Calculated properties

compound	space group	system	theory	remark	result
LuZr3N4	Pm-3m	-	PET-OMAD-S (machine-learned potential)	-	formation energy -1.90 eV/atom
BaIn2	Imma	(001) plane strained biaxially by -0.75%	HSE06	-	volume 32.3 Å³/atom
Pt5SnSi	P4/mmm	-	PBEsol	-	formation energy -0.57 eV/atom
Cs2NaTaTeSe3	Cm	-	PBEsol	-	longitudinal speed of sound in a polycrystal 2.118 km/s; transverse speed of sound in a polycrystal 1.102 km/s; elastic Debye temperature 111.4 K
LiLa2AuO2Te2	P-4m2	(001) plane strained biaxially by -0.75%	PBEsol	doubtful	static dielectric constant 20.1
Ti2Ru	Cmcm	-	r2SCAN	-	formation energy -0.59 eV/atom
Sr2CuO2Cl	R-3m	-	PBEsol	doubtful	hole mass (harmonic mean over directions) 8.049 m_e
GaAlP2	I-42d	+3% biaxial strain in the (001) plane, other dimensions held	r2SCAN	-	mean distance to the nearest neighbour 2.412 Å; shortest distance from Al to its first shell of neighbours 2.412 Å; longest distance from Al to its first shell of neighbours 2.412 Å